| compound | symmetry | system | functional | remark | result |
|---|---|---|---|---|---|
| BaAu2AlGa | #25 | SL with (m, n) = (1, 1) | DFT-PBEsol | doubtful | k at 589 nm 4.163 |
| TaNbCo8Cu2 | #115 | SL with (m, n) = (1, 1) | DFT-PBEsol | doubtful: two programs disagree under PBEsol | k at 589 nm 3.850; k at 193 nm 2.416 |
| Cr2CN | #187 | SL with (m, n) = (1, 1) | DFT-PBEsol | doubtful: two programs disagree under PBEsol | k at 589 nm 4.551 |
| Al2SeSBrCl | #6 | SL with (m, n) = (2, 2) | CAM-B3LYP | - | k at 589 nm 0.000 |
| tetragonal scheelite BiVO4 | #88 | - | DFT-PBEsol | doubtful: two programs disagree under PBEsol | k at 589 nm 0.350 |
| C15 NbCr2 | #227 | - | DFT-PBEsol | doubtful: two programs disagree under PBEsol | k at 589 nm 4.822 |
| VNiGe | #187 | - | DFT-r2SCAN | doubtful: two programs disagree under PBEsol | k at 589 nm 2.505 |
| BaSrCd2Bi2H2 | #99 | SL with (m, n) = (1, 1) | mTASK | doubtful | k at 589 nm 0.103 |
| ordered Ta3Al0.5Ga0.5 | #38 | SL with (m, n) = (1, 1) | DFT-PBEsol | doubtful: two programs disagree under PBEsol | k at 589 nm 3.122; k at 193 nm 2.259 |
| Cu3Ni3Sn2 | P-6m2 | 1 + 1 superlattice | DFT-r2SCAN | doubtful: two programs disagree under PBEsol | k at 589 nm 3.008 |